r²SCAN gives ScTc2SiC (No. 63) a shear modulus of 77 GPa and a Young's modulus of 203 GPa.
r²SCAN+rVV10 gives a film of B2 TbMg(110) on tetragonal ZrO2(101), fit 3 a shortest distance across of 1.99 Å and an interface dipole of 0.360 eV.